| Crystal | Method | Calculated band gap [eV] |
|---|---|---|
| perovskite KO3U | HSE | 3.76 |